Simulation summary

At the r²SCAN level, HfMo7 [No. 229] shows an unscreened intraband plasma energy of 7.01 eV, a lowest-energy plasmon of 11.21 eV, a Q_LSP (−ε′/ε″) at 633 nm of 0.07, a solar absorptance of an opaque sample of 32 %, a visible transmittance T_vis at a film thickness of 10 nm of 13 % and a mean ε2 over 800–2500 nm (interband only, no Drude term) of 38.

At the r²SCAN level, YRuGe2 [No. 71] shows an unscreened intraband plasma energy of 3.36 eV, an unscreened plasma energy (minimum over polarisation directions) of 2.17 eV, a lowest-energy plasmon of 17.52 eV, a solar absorptance of an opaque sample of 48 %, a visible transmittance T_vis at a film thickness of 10 nm of 33 % and a hyperbolic bandwidth of 0.00 eV.

According to r²SCAN, LaMg2InGe [No. 107] has an unscreened intraband plasma energy of 3.57 eV, an unscreened plasma energy (minimum over polarisation directions) of 3.32 eV, a lowest-energy plasmon of 12.51 eV, a solar absorptance of an opaque sample of 44 %, a visible transmittance T_vis at a film thickness of 10 nm of 25 % and a hyperbolic bandwidth of 0.00 eV.

According to r2SCAN+U, BiCu3O4 [No. 223] has an unscreened intraband plasma energy of 1.94 eV, a lowest-energy plasmon of 1.10 eV, a photon-energy span of the clear window above the plasmon of 0.00 eV, a solar absorptance of an opaque sample of 75 %, a visible transmittance T_vis at a film thickness of 10 nm of 79 % and a mean ε2 over 800–2500 nm (interband only, no Drude term) of 3.1.